Calculated properties

* thermal ALD of Rh on Rh(111) from [RhCl(PF3)2]2, then N2H4, doses: 10 Pa for 2 s then 100 Pa for 10 s, with 5 s purges: a mean-field microkinetic model on r2SCAN+rVV10//rev-vdW-DF2 (worse than guessing on published processes) (remark: this model missed its lab check; the slab's lower magnetic state isn't used; self-limited growth) net growth per cycle of rhodium at a deposition temperature of 200 °C 0.48 atoms/nm²